* Na<sub>3</sub>SI [R3], in the unit cell of Ag<sub>3</sub>SI: HSE06@PBE calculated E<sub>gap</sub> 4.02 eV